Crystal & Case & Theory & Remark & log₁₀ K$_{bind}$ (25 °C) \\
\hline
the aqueous equilibrium [Fe(H2O)6]²⁺ + C3H3N2⁻ ⇌ [Fe(C3H4N2)(OH)(H2O)4]⁺ + H2O & ligand, in any protonation state: pyrazole & PBE0-D3(BJ)/SMD//B3LYP-D4 with 12 explicit outer waters & the same calculation in ωB97M-V/SMD missed its lab check; the method's mean absolute error on like measurements is 2.2 log units & 9.9 \\